According to revPBE, AlIn₃Sb₃As (Pm, No. 6) (+2.4% uniaxial strain parallel to [010]) has a theoretical band gap of 0.00 eV.
At the GGA-PBEsol level, Hg₂Mg₂SeTe₃ (Fmm2, No. 42) shows a theoretical band gap of 0.54 eV.